Computed values

amorphous SiO₂ surface carrying 4.1 × 10¹⁴ OH/cm², band of the Si-O stretch of OH bonded to Si (mixed with the bend of OH bonded to Si; motion of the slab's own bonds; the higher in wavenumber of 2 such; one mode per cell) at the reacting site after the step O-H* + O-MoCl4* → (O)2MoCl3* + HCl (earlier: MoCl5 binds at O-H and loses Cl as HCl), 1.5 nm² cell / PBEsol (remark: one small patch, and a learned potential made the glass; another conformer than in r2SCAN+rVV10; the product may have lower forms) / mean length of the stretching bonds: 1.604 Å